First-principles data

RhCp(CO)2 adsorbed on Rh(111) was studied in rev-vdW-DF2 (remark: this method missed its lab check on binding energies), where its harmonic-oscillator adsorption free energy at 10 Pa, 200 °C equals -1.77 eV, its harmonic-oscillator adsorption free energy at 10 Pa, 300 °C equals -1.49 eV and its harmonic-oscillator adsorption free energy at 10 Pa, 400 °C equals -1.20 eV.
adsorbed BN on Si-terminated NbSi2(10-12) was studied in rev-vdW-DF2, where its net atoms-in-molecules (AIM) charge of the adsorbate equals -1.87 e, its change in work function due to adsorption of one adsorbate per 1.53 nm² equals -0.08 eV and its highest unscaled harmonic adsorbate frequency ω_max equals 1190 cm⁻¹.
the bond scission of adsorbed SiBr2CH3 that gives CH3* and SiBr2* on Si-terminated MoSi2(112) with the tetragonal crystal structure was studied in optB88-vdW//rev-vdW-DF2 (remark: the same calculation in rev-vdW-DF2 missed its lab check), where its activation energy from the adsorbed reactant equals 1.78 eV.
the gas-phase reaction Ta(NMe2)5 + H2S → Ta(NMe2)4(SH) + HNMe2 was studied in ωB97M(2)//PBE0-D3(BJ) (remark: not checked against measurements), where its ΔH_298K for the reaction equals -41.9 kJ mol⁻¹.
Within r2SCAN+rVV10, a Cl atom (in ClH4HfN2; bonded to Hf; accepting an H bond from N) of the adsorbed product of the step N-HfCl2(NH2)* + NH3 → N-HfCl(NH2)2* + HCl (earlier: HfCl4 binds at N-H and loses Cl as HCl, then NH3 replaces the grafted group's Cl with NH2, releasing HCl) on β-Si3N4(0001) with 6.0 NH2 and 6.0 NH per nm² (coverage 0.67 per nm²) (remark: the product may have lower forms) is found to have a d(Cl–Hf) of 2.56 Å, a H···acceptor distance of the hydrogen bond accepted from N of 2.35 Å and a height h above the top non-H atom of the adsorbate-free slab of 2.5 Å.
Within ωB97M-V//ωB97X-D3(BJ), gaseous SiMe3(NHtBu) (name: (tert-butylamino)trimethylsilane) is found to have a weight of N-centered 2p orbitals in the vertical-ionization hole orbital of 71 %, a weight of C-centered 2p orbitals in the vertical-ionization hole orbital of 20 % and a root-mean-square orbital radius r_rms of the electron removed by vertical ionization of 1.7 Å.
Within harmonic transition-state theory on r2SCAN+rVV10//rev-vdW-DF2, CH3CHCHC(CH3)O* dissociation to CH3CCHC(CH3)O* + H* on the NiAl(110) surface exposing both Al and Ni (remark: the same calculation in rev-vdW-DF2 missed its lab check on barriers) is found to have a base-10 logarithm of the forward reaction rate constant in s⁻¹ at 200 °C of 5.5, a base-10 logarithm of the forward reaction rate constant in s⁻¹ at 300 °C of 6.9, a base-10 logarithm of the forward reaction rate constant in s⁻¹ at 400 °C of 7.9, a log₁₀(k_−1/s⁻¹), reverse step, per site with θ = 1 for each reacting adsorbate, T = 300 °C of 8.2 and a log10 of the probability of reaction per surface impingement from the gas at 300 °C of 0.0.
Within HSE06 on r2SCAN geometries, interstitial K in organosilicate glass (SiCOH) with a CH3/Si ratio of 2/3 (charge +1, mean over cells) (remark: not checked against measurements; the glass is a bond-switching model) is found to have an Em (10 Å, from lowest-energy site) of 0.86 eV.
An In atom (bonded to 6 O; to 5 O without the defect; 2.68 Å from the defect) at an O vacancy holding two H (charge +2; as one H on metal and a hydroxyl; the missing O was bonded to 3 Zn; nearest metals Zn at 1.8 Å, Zn at 2.2 Å, Zn at 2.5 Å, Zn at 3.2 Å and In at 3.7 Å) in amorphous InGaZnO4 (cooled at 270 K/ps) was studied in HSE06 on r2SCAN geometries (remark: such values missed their lab check, which had only other elements; a learned potential made the glass), where its ¹¹⁵In quadrupole coupling C_Q (eQV_zz/h) equals 222 MHz.
a slab model of the orthorhombic Pca21 Hf0.5Zr0.5O2 (110) surface (free-standing, 8 cation layers) (polar axis c, Hf and Zr in alternate planes, with 3 NH3 taken up on each face per 37 Å² cell) was studied in r2SCAN+rVV10 (remark: not checked against measurements), where its surface stress fxx (x along the 5.06 Å cell edge, tensile > 0) equals -1.91 N/m, its surface stress τ transverse to the 5.06 Å unit-cell edge (τ > 0 tensile) equals 0.52 N/m and its absolute value of the shear surface stress τxy with x parallel to the 5.06 Å lattice vector equals 0.01 N/m.
an extra Al atom in amorphous Na2Si2O5 (mean over cells' lowest sites) was studied in r2SCAN (remark: not checked against measurements; a learned potential made the glass; charge or spin leaves the guest in some cells; a charge between them is left out, as it didn't stay on the guest), where its trap level Et − Ev (3+/1+) equals 3.26 eV.
Cu interstitial in a-Ta75Si25 (relaxed from the largest voids, mean over sites) was studied in PBEsol on r2SCAN geometries (remark: the same calculation in r2SCAN missed its lab check; a learned potential made the glass; some hops don't start from their lowest state; single hops understate the barrier to diffusion), where its energy barrier of the most facile single hop equals 0.93 eV and its E_sol(TS) of the lowest-barrier hop, ref. bulk Cu equals 1.64 eV.
Within r2SCAN with HSE06 band edges, interstitial Cu in FeSi-type RuSi (P213) (in the growth that favours it most, with chemical potentials relative to the elements of 0 eV for Cu) (remark: an unsure finite-size correction; a lower state may be missing; the defect may not keep this charge in a larger cell; not checked against measurements) is found to have a formation energy at the VBM for charge state -1 of 4.46 eV.
one H2O molecule on free-standing monolayer h-BN with a ten-atom hole (two fused rings) whose 8 rim atoms each carry one H (the relaxed defect's two sides differ, and one is called the upper) was studied in rev-vdW-DF2 on r2SCAN+rVV10 geometries (remark: r2SCAN+rVV10 missed its lab check on the few such cases measured; the molecule can also react with the sheet), where its adsorption energy (in its physisorption well on the upper side, negative if bound) equals -0.340 eV.
monoclinic (P21/c) HfO2 with Si on 6.25% of the cation sites (clamped to the polar phase's (001) plane at -3% biaxial strain, in its own lowest orientation, one quasi-random Hf30Si2O64 cell) was studied in PBEsol (remark: not checked against measurements), where its shortest pseudocubic lattice parameter equals 4.838 Å, its intermediate pseudo-cubic cell parameter equals 5.107 Å and its largest pseudocubic lattice parameter equals 5.363 Å.
Within LAK ΔSCF on r2SCAN geometries, an O atom (of a hydroxyl; neighbours In at 2.12 Å (which has 5 O), In at 2.21 Å (6 O), Zn at 2.36 Å (5 O); H at 0.984 Å; 0.98 Å from the defect) at interstitial H (charge +1; as a hydroxyl; nearest metals Ga at 2.5 Å, In at 2.5 Å, In at 2.5 Å, Zn at 2.7 Å and In at 3.3 Å) in amorphous 4:1:1 indium-gallium-zinc oxide (remark: a learned potential made the glass; without the cell's charged background, about 0.2 eV higher per unit of positive charge) is found to have a core-electron binding energy shift ΔCEBE of O 1s from the O mean in the defect-free film of 1.84 eV.
P on N's site at the I1 stacking fault on (0001) in AlN (P63mc) (charge 0) was studied in PBEsol on r2SCAN geometries (remark: not checked against measurements), where its E_seg at the site nearest the fault plane, negative for binding equals -0.211 eV.
one Rh atom on free-standing monolayer 1T-TiS2 with two S vacancies, one in each face and as close as they can be (where it lands, in a periodic sheet of 46 atoms) was studied in r2SCAN+rVV10, where its Φ (atom side) equals 5.56 eV.
The reaction Si-O + HCl → Si-Cl + H-O of one molecule with one Si-O bond in phosphosilicate glass with one P to eight Si (modelled as Si32P4O74) (at one 1.63 Å bond picked as typical, with the attacked Si bonded to 4 O, and the leaving O to 2 Si at an angle of 156° to the bond) was studied in PBE0-D3(BJ) on r2SCAN+rVV10 geometries (remark: the glass is a bond-switching model; the highest of 3 saddles; a higher saddle may lie on the way), where its theoretical supercell bandgap at the Γ point in the transition state equals 7.07 eV.
Mo(CO)6 adsorbed on a full inhibitor layer of aniline (bound by aniline → C6H6N* + ½ H2; 2.6 per nm²), less one molecule per cell, on bare Mo(110) (1.54 nm² cell) was studied in transition-state theory on optB88-vdW//r2SCAN+rVV10 (remark: not checked against measurements; with estimated vibrations), where its common logarithm of k_des in s⁻¹ for the molecularly adsorbed species leaving intact at 150 °C equals 11.3.
Within PBEsol, pseudomorphic Ir on Rh(111) (remark: the same calculation in r2SCAN+rVV10 missed its lab check on wetting) is found to have an energy cost per film atom of growing monolayer 1 from strain-free bulk metal (negative when wetting is favoured) of 0.04 eV, a differential formation energy per atom of monolayer 2 (reference: unstrained bulk metal) of 0.02 eV, a differential formation energy per atom of monolayer 3 (reference: unstrained bulk metal) of 0.00 eV, a surface energy change Δγ at 1 ML, with the film metal referenced to its bulk of 0.09 J/m2, a binding energy per atom of the first monolayer relative to free atoms (positive = bound) of 8.34 eV and a ΔE_bury per atom (first ML beneath one substrate layer) of -0.07 eV.
A Nb atom (bonded to 5 Cl) of gaseous niobium pentachloride (NbCl5) (isolated molecule) was studied in RPBE ΔSCF on r2SCAN+rVV10 geometries (remark: its lab check passed, but lacked some of these elements; its calibration, in a metal, may not carry over; less sure for a transition metal in a compound), where its Nb 3d5/2 core ionization energy (vacuum-level reference, calibrated using one measured peak) equals 214.17 eV.
A surface Si atom (bonded to 2 O and C, and to O of the adsorbate; 1.9 Å below the adsorbate-free surface's top heavy atom) beside reacted OH (bonded to the surface, from which CH3 came loose) on amorphous SiO2 with 4.1 Si-CH3 per nm² (coverage 0.69 per nm²) was studied in r2SCAN ΔSCF on r2SCAN+rVV10 geometries (remark: its lab check passed, but had no case like this; one small patch, and a learned potential made the glass; other products may be lower), where its EB(Si 2p3/2) (adsorbate-free surface E_vac = 0, calibrated to one experimental line) equals 107.46 eV, its ΔBE(Si 2p3/2) vs. the substrate peak equals -0.63 eV, its Si 2p3/2 core-level shift excluding final-state screening, relative to the same line of the substrate equals -0.67 eV and its final-state component of the Si 2p3/2 CLS (referenced to the substrate line) equals 0.04 eV.
Within r2SCAN on r2SCAN+rVV10 geometries, a free-standing (101) film of 6 cation layers cut from tetragonal (P42/nmc) HfO2 (indexed on a 3.6 × 3.6 × 5.2 Å cell, bare, doped with 2 Lu for Hf and 1 O vacancy per 45 Å² cell, dopants in the outermost cation layer) (remark: the same calculation in r2SCAN+rVV10 missed its lab check; the doped film is only metastable; includes the doped film's leaving its phase with the dopants in the middle) is found to have a segregation energy from the film's middle (negative if favorable) of -0.023 eV per Lu.
Within r2SCAN+rVV10, a surface Si atom (bonded to 3 Si, and to O of the adsorbate; 0.5 Å below the adsorbate-free surface's top heavy atom) beside intact adsorbed H2O on bare Si(100) p(2×2) surface with tilted dimers (coverage 0.85 per nm²) is found to have a Si-Si bond length (min) of 2.35 Å, a longest Si-Si bond distance of 2.39 Å and a length of the Si-O bond to the adsorbed species of 1.96 Å.
Within rev-vdW-DF2, surface-bound TiCl2 on silicon-terminated C54-TiSi2(111) (remark: some starts fell apart, so it may be short-lived) is found to have a net atoms-in-molecules (AIM) charge of the adsorbate of 0.19 e, a change in work function due to adsorption of one adsorbate per 1.36 nm² of 0.40 eV and a highest unscaled harmonic adsorbate frequency ω_max of 402 cm⁻¹.
Interstitial Pt in β-Ga2O3 (C2/m) was studied in HSE06 (remark: a lower state may be missing; a further charge may be stable; this method missed its lab check), where its maximum stable charge state equals 4 e and its minimum stable charge state equals 0.00 e.
Within HSE06 + transition-state theory with a kT/h prefactor, •Si≡(Ge,O,Si) dangling bond near the interface of the HfO2/SiO2/Si0.75Ge0.25(001) stack with the Si0.75Ge0.25 strained to Si (0.6 Å into the Si0.75Ge0.25 from interface 1, the upper (001) face of Si0.75Ge0.25 against SiO2, total charge +1, reaction: Si-H → bare Si + H in a nearby bond) (remark: one path at one site in one model; this method missed its lab check) is found to have a log10(k_rev/s⁻¹) with zero-point energy correction at 125 °C of 3.7 and a log10(k_rev/s⁻¹) with zero-point energy correction at 400 °C of 7.7.
Within r2SCAN, a Ga atom (neighbours O at 1.80, 1.81, 1.87 and 1.95 Å; nearest metal Ga at 3.10 Å; 3.39 Å from the defect) at interstitial H (charge 0; as H on metal; nearest metals Zn at 1.7 Å, Zn at 2.8 Å, Ga at 3.2 Å, Ga at 3.3 Å and Ga at 3.4 Å) in a-Ga-Zn-O (cation ratio Ga:Zn = 2:1) (remark: a learned potential made the glass; this form is never the stable one in HSE06) is found to have a s-channel spin population in the atom's projector augmented-wave sphere of -0.001 electrons, an α minus β p-electron population in the atom's PAW sphere of -0.001 electrons and a local d spin magnetization in the PAW sphere of 0.000 electrons.
Within PBE0-D3(BJ)//ωB97X-D3(BJ), the gas-phase dissociative ionization e⁻ + SnH(NMe2)2 → Sn(NMe2)2 + H⁺ + 2 e⁻ (remark: not checked against measurements) is found to have a reaction threshold energy from thermochemistry at 0 K of 14.83 eV.
polar orthorhombic (Pca21) ZrO2 with Y on 12.5% of the cation sites and compensating vacancies on 3.12% of the O sites ((111) film at 0% biaxial strain, one quasi-random Zr28Y4O62 cell, single domain, axis 1 the long one and 3 along the polarization as counted from fluorite) was studied in r2SCAN+rVV10 (remark: a more distorted form of the stress-free polar phase is lower), where its frozen-ion piezoelectric constant e33 equals 0.54 C m⁻², its ionic contribution to the piezoelectric coefficient e33 equals -1.46 C m⁻² and its unrelaxed-ion elastic constant C33 equals 412 GPa.
the loss of one H atom from adsorbed CH3C(CH3)C(CH3)CH3 to the Ru(10-15) surface, leaving CH3C(CH2)C(CH3)CH3* and H* was studied in rev-vdW-DF2 (remark: this method missed its lab check), where its activation energy from the adsorbed reactant equals 0.19 eV and its transition-state energy referenced to the vapour-phase reactant equals -1.75 eV.